formula  space group  system  functional  remark  result
Zn2SeO  Cmmm  -  PBE  -  compression modulus 74 GPa
(010)-oriented Sn2SiGe3 surface  Cm  4.2 Å slab, dangling bonds saturated with H  PBE  -  VBM depth below vacuum 4.7 eV
Li3AgPCl  R3m  -  r2SCAN  doubtful: it includes the strain energy of another functional's geometry  heat of formation -0.8 eV/atom
ordered Hf0.5Ti0.5SiO4  Cmmm  neutral F_i defect, 24-atom simulation cell  PBE0  -  calculated highest occupied to lowest unoccupied eigenvalue gap 2.498 eV; total spin magnetic moment of the cell 1 Bohr magnetons; max. atomic spin moment m_s 0.411 Bohr magnetons
Mn2ZrSnO6  R3  -  rigid-ion Morse (force field)  not the ground state  compression modulus 171 GPa
PbCdSSe  R3m  (11-20) surface, 6.1 Å film  HSE06@PBE  -  EA 3.2 eV
ordered Sn0.25Ge0.375Si0.375  P1  neutral V_Si defect (site 1 of 3), 32-atom simulation cell  r2SCAN  -  calculated highest occupied to lowest unoccupied eigenvalue gap 0.000 eV
SnCdTe2  R-3m  -  PBE  -  heat of formation -0.3 eV/atom
Fe6AsP2  P-6  -  PBE  -  mass per unit volume 7.521 g/cm³; nearest-neighbor distance averaged over all atoms 2.296 angstrom; lattice parameter along the a axis 5.946 angstrom; unit-cell edge length c 3.404 angstrom; average distance from P to its 9 nearest neighbors 2.324 angstrom; average distance from As to its 9 nearest neighbors 2.488 angstrom
metallic silver  -  thin (0001)-oriented layer, film thickness ~7 Å  PBE  -  vacuum work function 4.6 eV
TiAl4  R-3m  (11-20) surface, 5.9 Å film  PBE  doubtful  DOS within ~0.2 eV of E_F 0.712 states/eV per atom
Ga6SeS5  Cm  isolated sheet, 2L  PBE+D3(BJ)  -  cleavage energy 0.3 J m⁻²